Al(CH$_3$)$_3$* → Al(CH$_3$)$_2$* + CH$_3$* on the (111) face of Al$_3$Sc, Al/Sc-terminated, with 2.5 acac nm⁻² preadsorbed (2.03 nm² cell, acac: acetylacetonate) was studied in harmonic transition-state theory on rev-vdW-DF2 (remark: this method missed its lab check on clean surfaces' barriers; the layer rearranges into a higher form than its reference, and a lower one may exist), where its log10(k$_f$/s⁻¹) at 200 °C equals 6.3, its log10(k$_f$/s⁻¹) at 300 °C equals 7.4, its log10(k$_f$/s⁻¹) at 400 °C equals 8.2, its log10 of the reverse rate constant in s⁻¹ at 300 °C, per site at unit coverages equals 3.9 and its log10 of the reactive sticking coefficient at 300 °C, neglecting site blocking by the layer equals -3.7.
Within r2SCAN+rVV10//rev-vdW-DF2, *CH$_2$N(CH$_2$)CH$_2$CH$_2$N → *CH$_2$N(CH)CH$_2$CH$_2$N + *H on the Co/Si-terminated CoSi$_2$(110) facet (remark: the same calculation in rev-vdW-DF2 missed its lab check) is found to have a reaction barrier measured from the adsorbed reactant of 0.59 eV.
an additional ruthenium atom in the amorphous WO$_3$ matrix (defect charge +4, E$_F$ at mid-gap, mean over cells (lowest-energy site in each)) was studied in PBEsol on r2SCAN geometries (remark: not checked against measurements; a learned potential made the glass; the glass settled further in some cells), where its incorporation energy with respect to bulk Ru equals -0.73 eV and its insertion energy relative to an isolated Ru atom equals -8.50 eV.
The band of the bend of OH bonded to Hf and Si (the lower in wavenumber of 2 such; one mode per cell) at the reacting site after the step Ta-O-H* + HfCl4 → Ta-O-HfCl3* + HCl (earlier: TaCl5 binds at O-H and loses Cl as HCl, then H2O replaces the grafted group's Cl with OH, releasing HCl (four times)) on low-cristobalite SiO$_2$(101) (single-silanol coverage: 4.9 nm⁻²) (cell area 1.6 nm²) was studied in GGA-PBEsol (remark: not checked against measurements; the product may have lower forms; less sure, as it couples to atoms that were held), where its IR intensity per cell with the field normal to the surface equals 5.7 km/mol.